{"compound": "sodium lanthanum zirconium oxide NaLaZr₂O₆", "space_group": "P4/mmm, #123", "method": "r²SCAN", "remark": "doubtful", "orientationally averaged effective hole mass (harmonic average) [m₀]": 1.448}
{"compound": "GeTiO₃", "space_group": "R3̄, #148", "system": "-3% biaxial strain in the (0001) plane", "method": "MS2", "orientationally averaged effective hole mass (harmonic average) [m₀]": 0.561}
{"compound": "lead titanium tin oxide Pb₂TiSnO₆", "space_group": "Pmm2, #25", "method": "GGA-PBE", "orientationally averaged effective hole mass (harmonic average) [m₀]": 0.636}
{"compound": "ordered AlP₀.₂₅As₀.₂₅Sb₀.₅", "space_group": "P3m1, #156", "method": "GGA-PBE", "orientationally averaged effective hole mass (harmonic average) [m₀]": 0.253}